First-principles data

ordered Hg0.25Zn0.75S0.5Se0.5 (#8) by PBE => formation enthalpy -0.59 eV atom⁻¹
IrCoSi2 (#4), (001)-oriented surface, t_film = 9.3 Å by PBE => surface energy per unit area 1.49 J/m^2
tantalum(IV) selenide (TaSe2), point defect V_Ta (q = 0) in a sheet, 36-atom simulation cell, Ta-rich chemical potentials by PBE => defect formation energy 4.42 eV
Fe5CoNi2 (#35), (010)-oriented surface, t_film = 5.8 Å by MACE-MPA-0 (machine-learned potential) => surface energy per unit area 2.30 J/m^2
Y2AlGaO6 (R-3) by revPBE => direction-averaged hole mass m_h (harmonic mean) 1.093 m_0
Cu3Sn (#194), (0001)-oriented surface, t_film = 6.4 Å by LDA (remark: doubtful: it includes the strain energy of another functional's geometry) => surface energy per unit area 1.34 J/m^2
B2 CoFe (#221), (110)-oriented surface, t_film = 7.9 Å by PBEsol => DOS within ~0.2 eV of E_F 0.713 states/eV per atom, highest spin moment of any atom 2.833 μ_B
WVS2Te2 (#156), point defect Bi_Te (next to 3 V), 1 in every 8 substituted by WC (remark: doubtful: it includes the strain energy of another functional's geometry) => substitution energy 0.83 eV